Relaxed structures from a DFT study of the reaction H(g) + SiH3* → SiH2* + H2(g) (abstraction by a radical) at a surface Si atom on otherwise H-covered 4H-SiC(0001)

They can include metastable forms and reference structures, such as a clean host or a free molecule. Learned potentials proposed many of the starting structures, and made any amorphous part.

A slab (C48H27Si49, net moment 1 μB), relaxed in r2SCAN+rVV10 with the first 36 atoms held:
124
Lattice="10.6518 0 0 -5.3259 9.2247 0 0 0 27.5" pbc="T T F"
H 1.775 0 6
H 7.101 0 6
H -0.888 1.538 6
H 4.438 1.538 6
H 1.775 3.075 6
H 7.101 3.075 6
H -0.888 4.612 6
H 4.438 4.612 6
H -3.551 6.15 6
H 1.775 6.15 6
H -0.888 7.687 6
H 4.438 7.687 6
C 1.775 0 7.08
C 7.101 0 7.08
C -0.888 1.538 7.08
C 4.438 1.538 7.08
C 1.775 3.075 7.08
C 7.101 3.075 7.08
C -0.888 4.612 7.08
C 4.438 4.612 7.08
C -3.551 6.15 7.08
C 1.775 6.15 7.08
C -0.888 7.687 7.08
C 4.438 7.687 7.08
Si 3.551 0 7.707
Si 8.877 0 7.707
Si 0.888 1.538 7.707
Si 6.213 1.538 7.707
Si -1.775 3.075 7.707
Si 3.551 3.075 7.707
Si 0.888 4.612 7.707
Si 6.213 4.612 7.707
Si -1.775 6.15 7.707
Si 3.551 6.15 7.707
Si -4.438 7.687 7.707
Si 0.888 7.687 7.707
C 3.55 0.001 9.589
C 8.877 0 9.589
C 0.888 1.538 9.59
C 6.213 1.538 9.589
C -1.774 3.075 9.589
C 3.55 3.075 9.59
C 0.888 4.612 9.59
C 6.213 4.612 9.588
C -1.775 6.15 9.588
C 3.55 6.149 9.589
C -4.439 7.687 9.589
C 0.888 7.687 9.589
Si 0.001 0.001 10.223
Si 5.326 0 10.221
Si 2.662 1.538 10.225
Si 7.989 1.538 10.221
Si 0.001 3.075 10.225
Si 5.325 3.075 10.223
Si -2.662 4.612 10.221
Si 2.662 4.611 10.225
Si 0.001 6.149 10.223
Si 5.325 6.149 10.221
Si -2.663 7.688 10.221
Si 2.663 7.687 10.221
C 0.001 0.002 12.114
C 5.325 0 12.11
C 2.662 1.538 12.117
C 7.989 1.538 12.11
C 0.001 3.075 12.117
C 5.324 3.075 12.114
C -2.662 4.612 12.109
C 2.662 4.611 12.117
C 0.001 6.148 12.114
C 5.325 6.149 12.109
C -2.663 7.689 12.109
C 2.663 7.687 12.111
Si 3.55 0 12.74
Si 8.876 0 12.736
Si 0.889 1.54 12.749
Si 6.214 1.538 12.736
Si -1.775 3.075 12.74
Si 3.548 3.075 12.749
Si 0.889 4.61 12.75
Si 6.215 4.612 12.735
Si 3.55 6.15 12.739
Si -1.776 6.151 12.734
Si 0.887 7.688 12.737
Si 6.212 7.687 12.734
C 3.55 0.001 14.625
C 0.888 1.536 14.64
C 6.216 1.537 14.619
C -1.775 3.075 14.625
C 3.552 3.076 14.64
C 0.886 4.614 14.64
C 6.218 4.612 14.615
C 3.55 6.15 14.625
C -1.778 6.154 14.615
C 0.886 7.69 14.619
C 6.211 7.684 14.615
C 3.549 9.223 14.619
Si 7.101 0 15.238
Si 4.445 1.536 15.242
Si 9.759 1.533 15.242
Si 7.101 3.075 15.239
Si -0.896 4.62 15.24
Si 4.449 4.616 15.24
Si -3.551 6.15 15.235
Si 1.774 6.157 15.242
Si -0.888 7.687 15.239
Si 4.439 7.688 15.239
Si -3.553 9.214 15.24
Si 1.775 3.075 15.3
H 7.102 0.001 16.73
H 4.469 1.527 16.732
H 9.739 1.516 16.732
H 7.095 3.078 16.73
H -0.927 4.645 16.728
H 4.485 4.63 16.728
H -3.551 6.15 16.726
H 1.769 6.183 16.732
H -0.886 7.682 16.73
H 4.443 7.692 16.73
H -3.558 9.175 16.728
Si 1.775 3.075 17.689
H 2.35 1.815 18.215
H 0.395 3.208 18.214
H 2.579 4.204 18.214
H 5.812 7.099 22.006

A slab (C48H25Si49, net moment 1 μB), relaxed in r2SCAN+rVV10 with the first 36 atoms held:
122
Lattice="10.6518 0 0 -5.3259 9.2247 0 0 0 27.5" pbc="T T F"
H 1.775 0 6
H 7.101 0 6
H -0.888 1.538 6
H 4.438 1.538 6
H 1.775 3.075 6
H 7.101 3.075 6
H -0.888 4.612 6
H 4.438 4.612 6
H -3.551 6.15 6
H 1.775 6.15 6
H -0.888 7.687 6
H 4.438 7.687 6
C 1.775 0 7.08
C 7.101 0 7.08
C -0.888 1.538 7.08
C 4.438 1.538 7.08
C 1.775 3.075 7.08
C 7.101 3.075 7.08
C -0.888 4.612 7.08
C 4.438 4.612 7.08
C -3.551 6.15 7.08
C 1.775 6.15 7.08
C -0.888 7.687 7.08
C 4.438 7.687 7.08
Si 3.551 0 7.707
Si 8.877 0 7.707
Si 0.888 1.538 7.707
Si 6.213 1.538 7.707
Si -1.775 3.075 7.707
Si 3.551 3.075 7.707
Si 0.888 4.612 7.707
Si 6.213 4.612 7.707
Si -1.775 6.15 7.707
Si 3.551 6.15 7.707
Si -4.438 7.687 7.707
Si 0.888 7.687 7.707
C 3.55 0.001 9.588
C 8.877 0 9.588
C 0.888 1.538 9.589
C 6.214 1.538 9.588
C -1.774 3.075 9.589
C 3.55 3.075 9.589
C 0.888 4.612 9.589
C 6.214 4.612 9.589
C -1.775 6.15 9.589
C 3.55 6.149 9.589
C -4.438 7.687 9.589
C 0.887 7.687 9.588
Si 0.001 0.001 10.223
Si 5.325 0 10.221
Si 2.662 1.538 10.224
Si 7.989 1.538 10.222
Si 0.001 3.075 10.225
Si 5.325 3.075 10.223
Si -2.663 4.612 10.222
Si 2.662 4.612 10.225
Si 0 6.149 10.223
Si 5.326 6.15 10.222
Si -2.663 7.687 10.222
Si 2.663 7.687 10.221
C 0.001 0.001 12.113
C 5.325 0.001 12.11
C 2.662 1.538 12.115
C 7.99 1.538 12.111
C 0.001 3.075 12.118
C 5.324 3.075 12.113
C -2.663 4.612 12.112
C 2.662 4.612 12.116
C 0.001 6.148 12.114
C 5.325 6.149 12.111
C -2.663 7.688 12.111
C 2.663 7.686 12.109
Si 3.55 0 12.74
Si 0.889 1.539 12.747
Si 6.214 1.538 12.737
Si -1.775 3.075 12.743
Si 3.548 3.074 12.745
Si 0.889 4.611 12.749
Si 6.213 4.612 12.739
Si 3.551 6.149 12.74
Si -1.776 6.15 12.738
Si -4.439 7.687 12.738
Si 0.887 7.688 12.736
Si 3.55 9.224 12.736
C 3.55 0.001 14.625
C 0.887 1.537 14.635
C 6.216 1.538 14.619
C -1.774 3.075 14.63
C 3.551 3.074 14.633
C 0.887 4.616 14.639
C 6.214 4.612 14.623
C 3.551 6.149 14.625
C -1.777 6.152 14.621
C 0.885 7.691 14.617
C 6.212 7.685 14.621
C 3.549 9.221 14.617
Si 7.101 0 15.238
Si 4.444 1.536 15.242
Si 9.758 1.531 15.245
Si 7.1 3.075 15.243
Si -0.893 4.617 15.246
Si 4.44 4.613 15.244
Si -3.552 6.15 15.241
Si 1.775 6.161 15.241
Si -0.888 7.688 15.24
Si 4.438 7.687 15.24
Si -3.551 9.219 15.242
Si 1.774 3.076 15.287
H 4.463 1.528 16.732
H 9.733 1.506 16.735
H 7.094 3.073 16.735
H -0.911 4.636 16.738
H 4.448 4.616 16.736
H -3.551 6.151 16.732
H 1.775 6.199 16.729
H -0.884 7.684 16.731
H 4.439 7.692 16.732
H -3.555 9.203 16.732
H 1.776 9.223 16.729
Si 1.64 3.067 17.638
H 2.357 1.98 18.349
H 1.873 4.361 18.327

A slab (C48H26Si49), relaxed in r2SCAN+rVV10 with the first 36 atoms held:
123
Lattice="10.6518 0 0 -5.3259 9.2247 0 0 0 30" pbc="T T F"
H 1.775 0 6
H 7.101 0 6
H -0.888 1.538 6
H 4.438 1.538 6
H 1.775 3.075 6
H 7.101 3.075 6
H -0.888 4.612 6
H 4.438 4.612 6
H -3.551 6.15 6
H 1.775 6.15 6
H -0.888 7.687 6
H 4.438 7.687 6
C 1.775 0 7.08
C 7.101 0 7.08
C -0.888 1.538 7.08
C 4.438 1.538 7.08
C 1.775 3.075 7.08
C 7.101 3.075 7.08
C -0.888 4.612 7.08
C 4.438 4.612 7.08
C -3.551 6.15 7.08
C 1.775 6.15 7.08
C -0.888 7.687 7.08
C 4.438 7.687 7.08
Si 3.551 0 7.707
Si 8.877 0 7.707
Si 0.888 1.538 7.707
Si 6.213 1.538 7.707
Si -1.775 3.075 7.707
Si 3.551 3.075 7.707
Si 0.888 4.612 7.707
Si 6.213 4.612 7.707
Si -1.775 6.15 7.707
Si 3.551 6.15 7.707
Si -4.438 7.687 7.707
Si 0.888 7.687 7.707
C 3.55 0.001 9.589
C 8.877 0 9.589
C 0.888 1.538 9.59
C 6.213 1.538 9.588
C -1.774 3.075 9.589
C 3.55 3.075 9.59
C 0.888 4.612 9.59
C 6.213 4.612 9.588
C -1.775 6.15 9.588
C 3.55 6.149 9.589
C -4.439 7.688 9.589
C 0.887 7.687 9.588
Si 0.001 0.001 10.223
Si 5.326 0 10.221
Si 2.663 1.538 10.225
Si 7.989 1.538 10.221
Si 0.001 3.075 10.225
Si 5.324 3.075 10.223
Si -2.663 4.612 10.221
Si 2.662 4.612 10.225
Si 0.001 6.149 10.223
Si 5.325 6.15 10.221
Si -2.663 7.688 10.221
Si 2.663 7.687 10.221
C 0.001 0.002 12.113
C 5.325 0.001 12.11
C 2.662 1.539 12.117
C 7.989 1.538 12.11
C 0.001 3.075 12.117
C 5.324 3.075 12.113
C -2.662 4.612 12.109
C 2.662 4.611 12.117
C 0.001 6.148 12.113
C 5.325 6.149 12.109
C -2.663 7.689 12.109
C 2.663 7.687 12.11
Si 3.55 0 12.74
Si 8.876 0 12.736
Si 0.889 1.54 12.749
Si 6.214 1.538 12.736
Si -1.775 3.075 12.74
Si 3.548 3.075 12.749
Si 0.889 4.61 12.749
Si 6.215 4.612 12.735
Si 3.55 6.15 12.739
Si -1.776 6.151 12.735
Si 0.887 7.688 12.736
Si 6.213 7.687 12.735
C 3.55 0.001 14.625
C 0.888 1.537 14.64
C 6.217 1.537 14.618
C -1.775 3.075 14.625
C 3.552 3.076 14.64
C 0.887 4.613 14.64
C 6.218 4.612 14.616
C 3.55 6.15 14.625
C -1.777 6.154 14.616
C 0.886 7.69 14.618
C 6.211 7.684 14.616
C 3.549 9.222 14.618
Si 7.101 0 15.238
Si 4.446 1.535 15.242
Si 9.758 1.532 15.242
Si 7.101 3.075 15.239
Si -0.895 4.619 15.241
Si 4.448 4.616 15.241
Si -3.551 6.15 15.236
Si 1.773 6.158 15.242
Si -0.888 7.687 15.239
Si 4.438 7.688 15.239
Si -3.553 9.215 15.241
Si 1.775 3.075 15.3
H 7.102 0 16.729
H 4.473 1.526 16.731
H 9.736 1.513 16.731
H 7.095 3.077 16.73
H -0.924 4.643 16.729
H 4.482 4.629 16.729
H -3.551 6.15 16.727
H 1.768 6.186 16.731
H -0.885 7.682 16.73
H 4.442 7.692 16.73
H -3.558 9.178 16.729
Si 1.775 3.075 17.689
H 2.402 1.839 18.215
H 0.391 3.15 18.215
H 2.532 4.236 18.215

A slab (C48H27Si49, net moment 1 μB), relaxed in r2SCAN+rVV10 with the first 36 atoms held:
124
Lattice="10.6518 0 0 -5.3259 9.2247 0 0 0 30" pbc="T T F"
H 1.775 0 6
H 7.101 0 6
H -0.888 1.538 6
H 4.438 1.538 6
H 1.775 3.075 6
H 7.101 3.075 6
H -0.888 4.612 6
H 4.438 4.612 6
H -3.551 6.15 6
H 1.775 6.15 6
H -0.888 7.687 6
H 4.438 7.687 6
C 1.775 0 7.08
C 7.101 0 7.08
C -0.888 1.538 7.08
C 4.438 1.538 7.08
C 1.775 3.075 7.08
C 7.101 3.075 7.08
C -0.888 4.612 7.08
C 4.438 4.612 7.08
C -3.551 6.15 7.08
C 1.775 6.15 7.08
C -0.888 7.687 7.08
C 4.438 7.687 7.08
Si 3.551 0 7.707
Si 8.877 0 7.707
Si 0.888 1.538 7.707
Si 6.213 1.538 7.707
Si -1.775 3.075 7.707
Si 3.551 3.075 7.707
Si 0.888 4.612 7.707
Si 6.213 4.612 7.707
Si -1.775 6.15 7.707
Si 3.551 6.15 7.707
Si -4.438 7.687 7.707
Si 0.888 7.687 7.707
C 3.55 0.001 9.589
C 8.877 0 9.589
C 0.888 1.538 9.59
C 6.213 1.538 9.589
C -1.774 3.075 9.589
C 3.55 3.075 9.59
C 0.888 4.612 9.59
C 6.213 4.612 9.588
C -1.775 6.15 9.588
C 3.55 6.149 9.589
C -4.439 7.688 9.588
C 0.887 7.687 9.588
Si 0.001 0.001 10.223
Si 5.325 0 10.221
Si 2.663 1.538 10.225
Si 7.989 1.538 10.221
Si 0.001 3.075 10.225
Si 5.325 3.075 10.223
Si -2.662 4.612 10.221
Si 2.662 4.612 10.225
Si 0.001 6.149 10.223
Si 5.325 6.15 10.221
Si -2.663 7.688 10.221
Si 2.663 7.687 10.221
C 0.001 0.002 12.114
C 5.325 0 12.11
C 2.662 1.539 12.117
C 7.989 1.538 12.11
C 0.001 3.075 12.117
C 5.324 3.075 12.114
C -2.662 4.612 12.109
C 2.662 4.611 12.117
C 0.001 6.148 12.114
C 5.325 6.149 12.109
C -2.663 7.688 12.109
C 2.663 7.687 12.11
Si 3.55 0 12.74
Si 8.876 0 12.736
Si 0.889 1.54 12.75
Si 6.214 1.538 12.736
Si -1.775 3.075 12.74
Si 3.548 3.075 12.75
Si 0.889 4.61 12.75
Si 6.215 4.612 12.735
Si 3.55 6.15 12.739
Si -1.776 6.151 12.735
Si 0.887 7.688 12.736
Si 6.213 7.687 12.735
C 3.55 0.001 14.626
C 0.888 1.536 14.64
C 6.216 1.537 14.619
C -1.775 3.075 14.626
C 3.552 3.076 14.64
C 0.886 4.613 14.64
C 6.218 4.612 14.616
C 3.55 6.149 14.625
C -1.777 6.154 14.616
C 0.886 7.69 14.619
C 6.211 7.684 14.616
C 3.549 9.222 14.619
Si 7.101 0 15.238
Si 4.445 1.535 15.242
Si 9.758 1.532 15.242
Si 7.101 3.075 15.239
Si -0.896 4.619 15.241
Si 4.448 4.616 15.241
Si -3.551 6.15 15.236
Si 1.774 6.158 15.242
Si -0.888 7.687 15.239
Si 4.439 7.688 15.239
Si -3.553 9.215 15.241
Si 1.775 3.075 15.3
H 7.102 0 16.729
H 4.472 1.527 16.731
H 9.738 1.514 16.732
H 7.095 3.076 16.731
H -0.925 4.644 16.729
H 4.484 4.629 16.729
H -3.551 6.15 16.727
H 1.768 6.185 16.732
H -0.886 7.681 16.731
H 4.443 7.692 16.73
H -3.559 9.177 16.729
Si 1.775 3.076 17.689
H 2.38 1.83 18.216
H 0.393 3.176 18.214
H 2.552 4.223 18.212
H 4.337 8.274 21.832

A slab (C48H25Si49, net moment 1 μB), relaxed in r2SCAN+rVV10 with the first 36 atoms held:
122
Lattice="10.6518 0 0 -5.3259 9.2247 0 0 0 30" pbc="T T F"
H 1.775 0 6
H 7.101 0 6
H -0.888 1.538 6
H 4.438 1.538 6
H 1.775 3.075 6
H 7.101 3.075 6
H -0.888 4.612 6
H 4.438 4.612 6
H -3.551 6.15 6
H 1.775 6.15 6
H -0.888 7.687 6
H 4.438 7.687 6
C 1.775 0 7.08
C 7.101 0 7.08
C -0.888 1.538 7.08
C 4.438 1.538 7.08
C 1.775 3.075 7.08
C 7.101 3.075 7.08
C -0.888 4.612 7.08
C 4.438 4.612 7.08
C -3.551 6.15 7.08
C 1.775 6.15 7.08
C -0.888 7.687 7.08
C 4.438 7.687 7.08
Si 3.551 0 7.707
Si 8.877 0 7.707
Si 0.888 1.538 7.707
Si 6.213 1.538 7.707
Si -1.775 3.075 7.707
Si 3.551 3.075 7.707
Si 0.888 4.612 7.707
Si 6.213 4.612 7.707
Si -1.775 6.15 7.707
Si 3.551 6.15 7.707
Si -4.438 7.687 7.707
Si 0.888 7.687 7.707
C 3.55 0.001 9.588
C 8.877 0 9.589
C 0.888 1.538 9.589
C 6.213 1.538 9.588
C -1.775 3.075 9.588
C 3.55 3.075 9.589
C 0.888 4.612 9.589
C 6.213 4.612 9.589
C -1.775 6.15 9.588
C 3.55 6.149 9.589
C -4.439 7.687 9.588
C 0.888 7.687 9.589
Si 0 0.001 10.223
Si 5.326 0 10.221
Si 2.663 1.538 10.224
Si 7.989 1.538 10.221
Si 0.001 3.075 10.224
Si 5.325 3.075 10.223
Si -2.663 4.612 10.221
Si 2.662 4.612 10.225
Si 0 6.149 10.223
Si 5.325 6.15 10.222
Si -2.663 7.688 10.221
Si 2.663 7.687 10.222
C 0 0.001 12.112
C 5.325 0 12.11
C 2.663 1.538 12.115
C 7.99 1.538 12.11
C 0.001 3.075 12.115
C 5.325 3.075 12.113
C -2.662 4.612 12.11
C 2.662 4.612 12.117
C 0.001 6.149 12.113
C 5.325 6.149 12.111
C -2.663 7.688 12.11
C 2.663 7.687 12.112
Si 3.55 0 12.739
Si 8.877 0 12.738
Si 0.889 1.539 12.744
Si 6.214 1.538 12.736
Si -1.775 3.075 12.739
Si 3.549 3.075 12.746
Si 0.888 4.611 12.747
Si 6.214 4.612 12.737
Si 3.55 6.149 12.742
Si -1.776 6.151 12.736
Si -4.439 7.687 12.737
Si 0.887 7.688 12.737
C 3.55 0 14.624
C 0.888 1.537 14.631
C 6.217 1.537 14.619
C -1.775 3.075 14.625
C 3.553 3.074 14.635
C 0.885 4.615 14.637
C 6.217 4.612 14.618
C 3.55 6.149 14.63
C -1.778 6.154 14.617
C 0.886 7.69 14.62
C 6.212 7.686 14.621
C 3.55 9.224 14.622
Si 7.102 0.001 15.239
Si 4.445 1.534 15.24
Si 9.762 1.535 15.243
Si 7.101 3.075 15.239
Si -0.896 4.618 15.24
Si 4.446 4.614 15.244
Si -3.551 6.15 15.238
Si 1.773 6.157 15.245
Si -0.888 7.687 15.239
Si 4.439 7.688 15.243
Si -3.552 9.221 15.242
Si 1.776 3.077 15.283
H 7.101 0.001 16.731
H 4.468 1.525 16.729
H 9.755 1.528 16.734
H 7.097 3.075 16.731
H -0.923 4.636 16.728
H 4.475 4.621 16.735
H -3.55 6.149 16.729
H 1.765 6.182 16.736
H -0.887 7.683 16.731
H 4.442 7.693 16.734
H -3.555 9.206 16.732
Si 1.849 3.192 17.631
H 2.573 2.107 18.335
H 0.577 3.495 18.33
